Task: estimate the r2SCAN+rVV10 result for BaCu2Sb4 in Fddd.
Answer: reflectance (450 nm) 45 %, reflectance (550 nm) 47 %, reflectance (633 nm) 44 % and reflectance (650 nm) 44 %

Q: What does r²SCAN give for Hf2RhIrGe2 in #26?
A: The reflectance (450 nm) is 45 %, the reflectance (550 nm) is 50 %, the reflectance (633 nm) is 53 % and the reflectance (650 nm) is 52 %.

Q: What does r²SCAN give for PrMnGe in #129?
A: The reflectance (450 nm) is 44 %, the reflectance (550 nm) is 49 %, the reflectance (633 nm) is 52 % and the reflectance (650 nm) is 51 %.

Task: estimate the r²SCAN result for Nb2Ru5SiB2 in #127.
Answer: reflectance (450 nm) 52 %, reflectance (550 nm) 55 %, reflectance (633 nm) 54 % and reflectance (650 nm) 54 %

Task: estimate the r²SCAN result for LaNiAgSi2 in #129.
Answer: reflectance (450 nm) 47 %, reflectance (550 nm) 45 %, reflectance (633 nm) 50 % and reflectance (650 nm) 50 %

Task: estimate the r²SCAN result for CoRh3 in #194.
Answer: reflectance (450 nm) 71 %, reflectance (550 nm) 72 %, reflectance (633 nm) 75 % and reflectance (650 nm) 75 %

Task: estimate the r²SCAN result for CaYRh2 in #123.
Answer: reflectance (450 nm) 35 %, reflectance (550 nm) 50 %, reflectance (633 nm) 57 % and reflectance (650 nm) 59 %

Task: estimate the r²SCAN result for VFePt2 in #123.
Answer: reflectance (450 nm) 61 %, reflectance (550 nm) 63 %, reflectance (633 nm) 64 % and reflectance (650 nm) 64 %

Task: estimate the r²SCAN result for Ca2PdGa6 in P-3m1.
Answer: reflectance (450 nm) 58 %, reflectance (550 nm) 67 %, reflectance (633 nm) 68 % and reflectance (650 nm) 69 %

Q: What does r²SCAN give for Sc2Pd2Al in #71?
A: The reflectance (450 nm) is 39 %, the reflectance (550 nm) is 44 %, the reflectance (633 nm) is 56 % and the reflectance (650 nm) is 58 %.

Q: What does r²SCAN give for MgIr4Al3 in #123?
A: The reflectance (450 nm) is 43 %, the reflectance (550 nm) is 45 %, the reflectance (633 nm) is 46 % and the reflectance (650 nm) is 46 %.

Q: What does r²SCAN give for Li4Pd3 in I4/mmm?
A: The reflectance (450 nm) is 53 %, the reflectance (550 nm) is 56 %, the reflectance (633 nm) is 59 % and the reflectance (650 nm) is 62 %.

Q: What does r²SCAN give for YMgCu2 in #38?
A: The reflectance (450 nm) is 53 %, the reflectance (550 nm) is 61 %, the reflectance (633 nm) is 69 % and the reflectance (650 nm) is 70 %.

Task: estimate the r²SCAN result for YMgIr in #189.
Answer: reflectance (450 nm) 57 %, reflectance (550 nm) 56 %, reflectance (633 nm) 58 % and reflectance (650 nm) 58 %

Task: estimate the r²SCAN result for Sc2CuGa9 in #123.
Answer: reflectance (450 nm) 74 %, reflectance (550 nm) 75 %, reflectance (633 nm) 75 % and reflectance (650 nm) 75 %

Q: What does r2SCAN+rVV10 give for MgSn2Sb2 in #36?
A: The reflectance (450 nm) is 68 %, the reflectance (550 nm) is 66 %, the reflectance (633 nm) is 65 % and the reflectance (650 nm) is 65 %.

Q: What does r²SCAN give for TaSi in #198?
A: The reflectance (450 nm) is 46 %, the reflectance (550 nm) is 49 %, the reflectance (633 nm) is 50 % and the reflectance (650 nm) is 50 %.

Task: estimate the r²SCAN result for TaIrB3 in #63.
Answer: reflectance (450 nm) 55 %, reflectance (550 nm) 50 %, reflectance (633 nm) 55 % and reflectance (650 nm) 56 %

Task: estimate the r²SCAN result for Pa2CH2 in #164.
Answer: reflectance (450 nm) 38 %, reflectance (550 nm) 37 %, reflectance (633 nm) 40 % and reflectance (650 nm) 41 %

Q: What does r²SCAN give for Y3RhGa3 in #12?
A: The reflectance (450 nm) is 42 %, the reflectance (550 nm) is 48 %, the reflectance (633 nm) is 51 % and the reflectance (650 nm) is 51 %.

Q: What does r²SCAN give for NiRuGa2 in Fm-3m?
A: The reflectance (450 nm) is 43 %, the reflectance (550 nm) is 52 %, the reflectance (633 nm) is 50 % and the reflectance (650 nm) is 51 %.

Task: estimate the r²SCAN result for La2Ag3AuGa4 in #115.
Answer: reflectance (450 nm) 45 %, reflectance (550 nm) 57 %, reflectance (633 nm) 61 % and reflectance (650 nm) 62 %

Task: estimate the r²SCAN result for Ti5PtZn2 in I4/mmm.
Answer: reflectance (450 nm) 48 %, reflectance (550 nm) 49 %, reflectance (633 nm) 55 % and reflectance (650 nm) 57 %

Q: What does r²SCAN give for CaLa2Si6 in #191?
A: The reflectance (450 nm) is 49 %, the reflectance (550 nm) is 57 %, the reflectance (633 nm) is 64 % and the reflectance (650 nm) is 65 %.

Task: estimate the r²SCAN result for Ag3OF in #12.
Answer: reflectance (450 nm) 27 %, reflectance (550 nm) 25 %, reflectance (633 nm) 26 % and reflectance (650 nm) 27 %

Q: What does r²SCAN give for MgZr2In3 in #65?
A: The reflectance (450 nm) is 53 %, the reflectance (550 nm) is 50 %, the reflectance (633 nm) is 49 % and the reflectance (650 nm) is 49 %.

Q: What does r2SCAN+rVV10 give for Cu2ZnSnTe3Se in Cm?
A: The reflectance (450 nm) is 32 %, the reflectance (550 nm) is 31 %, the reflectance (633 nm) is 28 % and the reflectance (650 nm) is 28 %.

Q: What does r²SCAN give for Ti4Fe3Pt in P4/mmm?
A: The reflectance (450 nm) is 45 %, the reflectance (550 nm) is 50 %, the reflectance (633 nm) is 53 % and the reflectance (650 nm) is 54 %.

Task: estimate the r²SCAN result for La2Ni3Zn2 in #12.
Answer: reflectance (450 nm) 51 %, reflectance (550 nm) 53 %, reflectance (633 nm) 53 % and reflectance (650 nm) 53 %

Q: What does r²SCAN give for Sc6SbSe5 in #12?
A: The reflectance (450 nm) is 26 %, the reflectance (550 nm) is 18 %, the reflectance (633 nm) is 23 % and the reflectance (650 nm) is 29 %.

Task: estimate the r²SCAN result for Mg2Ir5PtB2 in P4/mbm.
Answer: reflectance (450 nm) 52 %, reflectance (550 nm) 58 %, reflectance (633 nm) 59 % and reflectance (650 nm) 59 %

Q: What does r²SCAN give for YNiAl4Ge2 in R-3m?
A: The reflectance (450 nm) is 48 %, the reflectance (550 nm) is 51 %, the reflectance (633 nm) is 48 % and the reflectance (650 nm) is 47 %.